Within DFT-LDA, Ir1 Si1 Sr1 (P4/nmm) (remark: doubtful: it relaxed to a cell whose proportions differ from the given one's by over 8%) is found to have an enthalpy of formation of -0.8 eV/atom.

C2 Ge3 Si5 (Cm) was studied in PET-OMat-S (machine-learned potential), where its enthalpy of formation equals 0.2 eV/atom.

Within PET-OMat-S (machine-learned potential), Cd1 Hg1 Se4 Zn2 (Cm) is found to have an enthalpy of formation of -0.5 eV/atom.

B1 Bi1 O4 Sr1 (C2/m) (lattice parameters set to BaBiBO4 values) was studied in r2SCAN meta-GGA (remark: without LO-TO splitting), where its highest-frequency Γ mode without LO–TO splitting equals 1273 1/cm.